binary-encounter-Bethe (BEB) theory on G0W0 levels//ωB97X-D3(BJ) run on gaseous AlMe3(OH2), name: aquatrimethylaluminium (remark: not checked against measurements) finished: electron-impact ionization rate coefficient (Maxwellian electrons, kT = 2 eV) = 4.7e-16 m³/s, electron-impact ionization rate coefficient (Maxwellian electrons, kT = 3 eV) = 3.7e-15 m³/s, electron-impact ionization rate coefficient (Maxwellian electrons, kT = 5 eV) = 2.4e-14 m³/s, electron-impact ionization rate coefficient (Maxwellian electrons, kT = 10 eV) = 1.2e-13 m³/s
binary-encounter-Bethe (BEB) theory on G0W0 levels//ωB97X-D3(BJ) run on gaseous ZrEtCl3, name: trichloro(ethyl)zirconium (remark: not checked against measurements) finished: electron-impact ionization rate coefficient (Maxwellian electrons, kT = 2 eV) = 3.8e-16 m³/s, electron-impact ionization rate coefficient (Maxwellian electrons, kT = 3 eV) = 3.7e-15 m³/s, electron-impact ionization rate coefficient (Maxwellian electrons, kT = 5 eV) = 2.7e-14 m³/s, electron-impact ionization rate coefficient (Maxwellian electrons, kT = 10 eV) = 1.4e-13 m³/s
binary-encounter-Bethe (BEB) theory on G0W0 levels//ωB97X-D3(BJ) run on gaseous GeH2(OH), name: dihydrido(hydroxo)germanium (remark: not checked against measurements) finished: electron-impact ionization rate coefficient (Maxwellian electrons, kT = 2 eV) = 2.4e-16 m³/s, electron-impact ionization rate coefficient (Maxwellian electrons, kT = 3 eV) = 1.7e-15 m³/s, electron-impact ionization rate coefficient (Maxwellian electrons, kT = 5 eV) = 9.8e-15 m³/s, electron-impact ionization rate coefficient (Maxwellian electrons, kT = 10 eV) = 4.7e-14 m³/s
binary-encounter-Bethe (BEB) theory on Hartree-Fock orbitals with an ωB97M-V threshold run on gaseous Ir(NH2)2, name: diamidoiridium (remark: not checked against measurements) finished: electron-impact ionization rate coefficient (Maxwellian electrons, kT = 2 eV) = 4.5e-16 m³/s
binary-encounter-Bethe (BEB) theory on G0W0 levels//ωB97X-D3(BJ) run on gaseous LaH2(NH2), name: amidodihydridolanthanum (remark: not checked against measurements) finished: electron-impact ionization rate coefficient (Maxwellian electrons, kT = 2 eV) = 9.6e-16 m³/s, electron-impact ionization rate coefficient (Maxwellian electrons, kT = 3 eV) = 5.6e-15 m³/s, electron-impact ionization rate coefficient (Maxwellian electrons, kT = 5 eV) = 2.7e-14 m³/s, electron-impact ionization rate coefficient (Maxwellian electrons, kT = 10 eV) = 1e-13 m³/s
binary-encounter-Bethe (BEB) theory on G0W0 levels//ωB97X-D3(BJ) run on gaseous SnH2Br2, name: dibromodihydridotin (remark: not checked against measurements) finished: electron-impact ionization rate coefficient (Maxwellian electrons, kT = 2 eV) = 4e-16 m³/s, electron-impact ionization rate coefficient (Maxwellian electrons, kT = 3 eV) = 3.5e-15 m³/s, electron-impact ionization rate coefficient (Maxwellian electrons, kT = 5 eV) = 2.3e-14 m³/s, electron-impact ionization rate coefficient (Maxwellian electrons, kT = 10 eV) = 1.1e-13 m³/s
binary-encounter-Bethe (BEB) theory on G0W0 levels//ωB97X-D3(BJ) run on gaseous InH3(py), name: trihydrido(pyridine)indium (remark: not checked against measurements) finished: electron-impact ionization rate coefficient (Maxwellian electrons, kT = 2 eV) = 6.2e-16 m³/s, electron-impact ionization rate coefficient (Maxwellian electrons, kT = 3 eV) = 4.6e-15 m³/s, electron-impact ionization rate coefficient (Maxwellian electrons, kT = 5 eV) = 2.7e-14 m³/s, electron-impact ionization rate coefficient (Maxwellian electrons, kT = 10 eV) = 1.3e-13 m³/s
binary-encounter-Bethe (BEB) theory on G0W0 levels//ωB97X-D3(BJ) run on gaseous Sn(dmamp)2, name: bis(1-dimethylamino-2-methyl-2-propoxo)tin (remark: not checked against measurements) finished: electron-impact ionization rate coefficient (Maxwellian electrons, kT = 2 eV) = 1.8e-15 m³/s, electron-impact ionization rate coefficient (Maxwellian electrons, kT = 3 eV) = 1.2e-14 m³/s, electron-impact ionization rate coefficient (Maxwellian electrons, kT = 5 eV) = 7e-14 m³/s, electron-impact ionization rate coefficient (Maxwellian electrons, kT = 10 eV) = 3.5e-13 m³/s